Simulation summary

[DFT-r2SCAN] Ta2Be3 (P-3m1), (01-12) surface: surface energy per unit area = 2.73 J/m²
[DFT-r2SCAN] SrAu₁₀Zn₂ (133) (Fmmm): surface energy per unit area = 0.90 J/m²
[DFT-r2SCAN] AgAu₅Si (001) (P4/mmm): surface energy per unit area = 0.82 J/m²
[DFT-r2SCAN] Cr3Ir7 (C2/m), (111) surface: surface energy per unit area = 2.97 J/m²
[r²SCAN+rVV10] YPd₂Si₂ (112) (I4/mmm): surface energy per unit area = 1.68 J/m²
[DFT-r2SCAN] Cu₃VTe₃Se (02-21) (R3m) (remark: may be polar): surface energy per unit area = 0.53 J/m²
[DFT-r2SCAN] ZnAlON (012) (Pmc2₁) (remark: may be polar): surface energy per unit area = 1.91 J/m²
[DFT-PBEsol] SrNi₂Ge (11-24) (P6₃/mmc), spin polarisation off: surface energy per unit area = 1.21 J/m²
[DFT-r2SCAN] Cd3GaO4 (Pmn21), (120) surface: surface energy per unit area = 0.72 J/m²
[DFT-r2SCAN] ScNi2 (Fd-3m), (111) surface, no spin: surface energy per unit area = 2.10 J/m²
[r²SCAN+rVV10] Ag₂CdSnSe₃S (011) (P1): surface energy per unit area = 0.46 J/m²
[r²SCAN+rVV10] GdRuIn5 (P4/mmm), (101) surface: surface energy per unit area = 1.29 J/m²
[r²SCAN+rVV10] ErAgTe₂ (001) (P-42₁m): surface energy per unit area = 0.52 J/m²
[DFT-r2SCAN] Mg₂NbN₃ (111) (Cc): surface energy per unit area = 1.78 J/m²
[DFT-r2SCAN] Zr6CuBi2 (P-62m), (11-20) surface: surface energy per unit area = 1.45 J/m²
[DFT-r2SCAN] Hf2Ge (I4/mcm), (111) surface: surface energy per unit area = 2.17 J/m²